First-principles data

hafnium silicate [I41/amd], B incorporated on the Si sublattice, charge 0, spin 1/2, about Cs symmetry, nucleus: O with 1 B at 1.45 Å and 2 Hf at 2.14 to 2.22 Å, 2.5 Å from the atom with the most spin, mean of 2 alike | hybrid DFT (HSE06) | principal ¹⁷O hyperfine value (smallest in size): 3.79 MHz | principal ¹⁷O hyperfine value (middle in size): 4.03 MHz | principal ¹⁷O hyperfine value (largest in size): -19.7 MHz | core-polarization part of the isotropic ¹⁷O hyperfine coupling: 6.39 MHz
aniline adsorbed on bare wurtzite ZnO(10-10), coverage 0.75 × 10¹⁴ cm⁻², molecular state | HSE06-D3//r2SCAN+rVV10 | adsorption energy (negative if bound): -1.87 eV
Zn/Ti co-substituted wurtzite AlN with cation-site fractions of 8.33% Zn and 8.33% Ti, fully relaxed Al40Zn4Ti4N48 supercell, one special quasi-random structure | DFT-PBEsol (remark: the same calculation in r2SCAN+rVV10 missed its lab check) | optical permittivity perpendicular to c: 5.12 | optical permittivity along c: 5.60
thermal ALD of CoSi2 on Si-terminated CoSi2(111) from CoCp(CO)2, then SiH2Cl2, doses: 10 Pa for 2 s then 100 Pa for 10 s, with 5 s purges | a mean-field microkinetic model on rev-vdW-DF2 (worse than guessing on published processes) (remark: this model missed its lab check; growth from the precursor alone may be false; the model has no sink for the precursor's carbon, so any that stays limits growth; some by-products' volatility is assumed; no growth of CoSi2, with solid C favoured; that may be false, as this functional puts deposition too far uphill) | net Co growth per cycle (100 °C): 0.00 atoms/nm² | net Si growth per cycle (100 °C): 0.00 atoms/nm²
amorphous In-Zn mixed oxide with a molar In-to-Zn ratio of 1:1, O atom (of a hydroxyl; neighbours Zn at 1.96 Å (which has 4 O), Zn at 2.03 Å (5 O), Zn at 2.07 Å (5 O); H at 1.017 Å; 1.02 Å from the defect) at interstitial H (charge +1; as a hydroxyl; nearest metals Zn at 2.2 Å, Zn at 2.4 Å, Zn at 2.5 Å, In at 2.6 Å and In at 2.7 Å) | DFT (r2SCAN) (remark: not checked against measurements; a learned potential made the glass; includes a lasting rearrangement of the glass; without the cell's charged background, about 0.2 eV higher per unit of positive charge; with the core hole its sign may differ) | initial-state O 1s binding-energy shift (relative to its element's mean in the defect-free film): 0.58 eV | initial-state O 1s binding-energy shift (relative to the same atom without the defect): 0.52 eV
amorphous In-Ga-Zn oxide (In:Ga:Zn = 1:3:2), Zn atom (bonded to 5 O; 3.66 Å from the defect) at interstitial H (charge -1; as a hydroxyl; nearest metals Ga at 2.4 Å, Zn at 2.5 Å, In at 3.1 Å, Ga at 3.4 Å and Zn at 3.7 Å) | DFT (r2SCAN) (remark: not checked against measurements; a learned potential made the glass; it may ionize in a larger cell; metals trap two of the electrons, and in HSE06 such forms are almost never as stable as charge +1; without the cell's charged background, about 0.2 eV higher per unit of positive charge; with the core hole its sign may differ) | initial-state Zn 1s binding-energy shift (relative to its element's mean in the defect-free film): -0.28 eV | initial-state Zn 1s binding-energy shift (relative to the same atom without the defect): 0.00 eV
metal-ferroelectric-metal stack of (111)-oriented Pca2_1 Hf0.5Zr0.5O2 and V-terminated VN(111) at zero bias, 6 cation planes thick, ordered alloy, rock-salt VN strained to fit the film, abrupt single-domain model, polarization counted from cubic fluorite, at the interface that the polarization points toward | r2SCAN+rVV10 (remark: not checked against measurements; the electrode is strained by up to 6.9%; an electrode reconstructed) | areal density of contacts from the film's Zr to the electrode's V: 17.7 per nm² | shortest length of contacts from the film's Zr to the electrode's V: 2.82 Å | mean length of contacts from the film's Zr to the electrode's V: 3.33 Å
gas-phase ion-pair formation e⁻ + HNMe2 → CH2NHMe⁺ + H⁻ + e⁻, parent molecule: dimethylamine | PBE0-D3(BJ)//ωB97X-D3(BJ) (remark: not checked against measurements) | thermochemical threshold energy at 0 K: 9.08 eV
YAl3N4 [Cm], Ru incorporated on the Al sublattice, ordered alloy, Wyckoff position 2a, coordinated by 4 N at an average distance of 1.95 Å | G0W0 from r2SCAN + r2SCAN relaxation energies (remark: less sure for a partly filled d or f shell; the host's gap may be too narrow; not converged with the cell's size; not checked against measurements) | transition level above valence band (+2/+1): 1.02 eV | transition level above valence band (+1/0): 2.03 eV
gaseous VF4 | PBE0-D3(BJ) | V-F distance (centre to ligand): 1.717 Å | intrinsic atomic orbital charge on the central V: 1.80 e | Bader charge on the central V: 2.37 e
vacant O site near the boundary between non-crystalline HfO2 and non-crystalline InGaZn4O7, a-HfO2 side of interface 1, d = 0.2 Å | DFT (r2SCAN) (remark: one site in one model; one charge is only metastable; the defect moves or rebonds away from this site; a lower structure may be missing; the same calculation in HSE06 missed its lab check) | transition level above valence band of amorphous InGaZn4O7 (+2/0): 3.62 eV
Hf2InC MAX phase [P63/mmc], r2SCAN structure | r2SCAN+SOC + Boltzmann transport with a constant relaxation time (remark: the same calculation in r2SCAN missed its lab check on Hall coefficients for a constant mean free path; the mean Hall coefficient's sign depends on the scattering that is assumed; so anisotropic that a polycrystal's value can lie far from the mean) | ordinary weak-field Hall coefficient at 295 K (negative if electron-like) (field along a): -2.84 ×10⁻¹⁰ m³/C | ordinary weak-field Hall coefficient at 295 K (negative if electron-like) (field along c): 1.85 ×10⁻¹⁰ m³/C | ordinary weak-field Hall coefficient at 295 K (negative if electron-like) (averaged over directions): -1.28 ×10⁻¹⁰ m³/C
TaCl5 on unpassivated, bare Co(0001), coverage 1.19 × 10¹⁴ cm⁻², molecular state | r2SCAN+rVV10 | net Bader charge on the adsorbate: -0.85 e | work function change on adsorption: 0.39 eV | magnitude of the adsorbate's Hirshfeld spin moment: 0.65 μB
ligand-exchange pathway from SiH2Cl2 + AlI3 to SiH2ClI + AlClI2 in the gas phase | transition-state theory with Eckart tunneling on r2SCAN-D4//ωB97X-D3(BJ) (remark: not checked against measurements) | log10 of the rate constant in cm³ molecule⁻¹ s⁻¹ (100 °C, high-pressure limit): -21.2 | log10 of the rate constant in cm³ molecule⁻¹ s⁻¹ (200 °C, high-pressure limit): -19.9 | log10 of the rate constant in cm³ molecule⁻¹ s⁻¹ (300 °C, high-pressure limit): -19.0 | log10 of the rate constant in cm³ molecule⁻¹ s⁻¹ (400 °C, high-pressure limit): -18.4
MeOH adsorbed on bare C54-TiSi2(001), coverage 0.64 × 10¹⁴ cm⁻², molecular state | rev-vdW-DF2 (remark: not checked against measurements; the thin slab distorts; the surface is metastable, as it has a lower form) | adsorption energy (negative if bound): -1.09 eV
gas-phase dissociation MoCl(OEt) → Mo(OEt) + Cl | PBE0-D3(BJ)//ωB97X-D3(BJ) (remark: not checked against measurements) | bond dissociation energy at 0 K: 4.30 eV